{"formula": "Y3IrAg2In3", "sg": "P-62m", "xc": "r²SCAN", "reflectance at a wavelength of 450 nm [%]": 46, "reflectance at a wavelength of 550 nm [%]": 57, "reflectance at a wavelength of 633 nm [%]": 49, "reflectance at a wavelength of 650 nm [%]": 48}